First-principles data

When Pd3Pt3GeSi2 (space group P-62m) ((0001)-plane biaxial strain: +2.4%) is calculated with r2SCAN, the density of states within about 0.2 eV of the Fermi energy is 0.177 states/eV per atom, the E_strained − E_unstrained is 9.622 meV/atom and the avg. in-plane stress (+ = tension) is 3.762 GPa.
We ran PBE0@PBE on BeCdSeTe (space group Pmm2) and found that its calculated Eg^dir is 2.553 eV.